| Formula | Symmetry | Case | Functional | Remark | Result |
|---|---|---|---|---|---|
| Hf₂Se₃Te | P2/m | neutral Li at an interstitial site (Liᵢ), 24-atom cell | HSE06+D3(BJ) | - | calculated gap between filled and empty levels 0.000 eV |
| Ga₄In₃Sb₇ | P1 | neutral vacancy on the Sb sublattice (V_Sb) (site 3 of 7), 28-atom cell | DFT-HSE06 | - | calculated gap between filled and empty levels 0.000 eV |
| cubic barium disilicide | - | - | WC | doubtful: the k-points may have missed a band edge, or a crossing of bands | calculated gap between filled and empty levels 0.085 eV |
| MnAuCs₂Br₆ | I4/mmm | neutral Cs interstitial (Csᵢ), 30-atom cell | DFT (LDA) | - | calculated gap between filled and empty levels 0.000 eV |
| pyrite-type palladium pernitride | Pa3̄ | Ag dopant on a Pd site (Ag_Pd), 1 in 8 | DFT (LDA) | - | calculated gap between filled and empty levels 0.000 eV |
| Ca₆Si₂O | P2₁/c | Mg dopant on a Ca site (Mg_Ca) (site 1 of 3), 1 in 24 | vdW-DF-cx | - | calculated gap between filled and empty levels 0.178 eV |
| lead diselenide | I4/mcm | C dopant on a Se site (C_Se), 6.25% C | DFT-r2SCAN | - | calculated gap between filled and empty levels 0.000 eV |
| Cd3Ga2HfO8 | P1 | Ag substituting for Cd (site 3 of 3), 1 in 6 | HISS | - | calculated gap between filled and empty levels 2.171 eV; net spin moment of the cell 1 μB; largest spin moment on one atom 0.503 μB |
| SrSnS2 | Pmn21 | neutral S vacancy (next to 5 Sn and 1 Sr), 32-atom cell | DFT-PBEsol | - | calculated gap between filled and empty levels 0.048 eV |
| TiGeO₄ | Pmmm | Cl dopant on an O site (Cl_O) (next to 1 Ge and 2 Ti), 1 in 24 | DD-r2SCANH | - | calculated gap between filled and empty levels 2.007 eV; net spin moment of the cell 1 μB; largest spin moment on one atom 0.627 μB |
| SnHfO₄ | I4̄m2 | neutral vacancy on the Sn sublattice (V_Sn), 30-atom cell | DD-r2SCANH | - | calculated gap between filled and empty levels 3.732 eV; net spin moment of the cell 4 μB; largest spin moment on one atom 0.704 μB |
| AlGa₃In₄As₈ | Pm | neutral vacancy on the As sublattice (V_As) (site 7 of 8), 32-atom cell | DFT-r2SCAN | - | calculated gap between filled and empty levels 0.000 eV |
| PdRb₂H₆ | Fm3̄m | Sr dopant on a Rb site (Sr_Rb), 1 in 8 | DSH | - | calculated gap between filled and empty levels 0.000 eV |
| Pd5SnSe2 | - | Ni substituting for Pd (10-fold site) in a sheet, 1 in 20 | DFT-HSE06 | - | calculated gap between filled and empty levels 0.000 eV |
| Zr₂Hf₃SSe₉ | P3m1 | neutral vacancy on the Zr sublattice (V_Zr) (site 2 of 2), 45-atom cell | rVV10 | doubtful: the moment doesn't fit the electron count, so bands are partly filled on this k-mesh | calculated gap between filled and empty levels 0.000 eV |
| GaIn₅As₂Sb₄ | P1 | neutral As antisite on the Sb site (As_Sb) (site 4 of 4), 36-atom cell | DFT-HSE06 | - | calculated gap between filled and empty levels 0.000 eV |
| Ga₂SnO₄ | Ama2 | neutral vacancy on the Sn sublattice (V_Sn), 42-atom cell | r2SCAN+D3(BJ)-ATM | - | calculated gap between filled and empty levels 1.292 eV |
| Ga₂In₂S₃Te | P3m1 | neutral Te antisite on the S site (Te_S) (site 3 of 3), 32-atom cell | rVV10 | - | calculated gap between filled and empty levels 0.195 eV |
| BiAl₂SbO₈ | Cmmm | - | r2SCANh | - | calculated gap between filled and empty levels 1.869 eV |
| Al₇P₂As₃Sb₂ | R3m | neutral vacancy on the As sublattice (V_As) (site 3 of 3), 56-atom cell | r2SCAN+D3(BJ)-ATM | doubtful: the moment doesn't fit the electron count, so bands are partly filled on this k-mesh | calculated gap between filled and empty levels 0.000 eV |
| indium monotelluride-I | - | I dopant on a Te site (I_Te), 1 in 16 | r2SCAN+rVV10 | - | calculated gap between filled and empty levels 0.000 eV |
| calcium indate | Cmcm | P dopant on an O site (P_O) (next to 2 Ca and 3 In), 1 in 16 | SOGGA11 | - | calculated gap between filled and empty levels 0.032 eV |
| ScAl4N5 | Cm | Si substituting for N (site 4 of 5), 1 in 15 | DFT-HSE06 | - | calculated gap between filled and empty levels 1.209 eV; net spin moment of the cell 1 μB; largest spin moment on one atom 0.275 μB |
| TiCaF₅ | C2/c | - | HISS | - | calculated gap between filled and empty levels 4.887 eV; largest spin moment on one atom 0.769 μB |
| AlGa₃In₄P₈ | Pm | neutral vacancy on the In sublattice (V_In) (site 1 of 4), 32-atom cell | MS-PBEl | - | calculated gap between filled and empty levels 0.000 eV |
| orthorhombic magnesium silicon nitride | Pna2₁ | Pt dopant on a Si site (Pt_Si), 1 in 8 | DSH | - | calculated gap between filled and empty levels 2.746 eV; net spin moment of the cell 2 μB; largest spin moment on one atom 0.704 μB |
| H₄FeNBr₃ | P6₃ | P dopant on a N site (P_N), 1 in 4 | DFT-HSE06 | - | calculated gap between filled and empty levels 2.753 eV; net spin moment of the cell 16 μB; largest spin moment on one atom 3.611 μB |
| CaMgP | I4/mmm | - | vdW-DF3-opt2 | - | calculated gap between filled and empty levels 0.000 eV |
| copper(II) tantalate | Immm | Li dopant on a Cu site (Li_Cu) (site 2 of 2), 1 in 4 | LC-ωPBE | - | calculated gap between filled and empty levels 6.611 eV; net spin moment of the cell 2 μB; largest spin moment on one atom 0.755 μB |
| Cu₃K₂Ge₅O₁₄ | P1̄ | neutral vacancy on the O sublattice (V_O) (site 1 of 7), 48-atom cell | r2SCAN+D3(BJ) | - | calculated gap between filled and empty levels 0.650 eV |
| Sn₂Pb₈S₅Se₅ | P1̄ | Ga dopant on a Sn site (Ga_Sn), 1 in 4 | DFT-HSE06 | - | calculated gap between filled and empty levels 0.000 eV |
| AlPd11Sn4 | Amm2 | close pair | DFT-HSE06 | - | calculated gap between filled and empty levels 0.000 eV |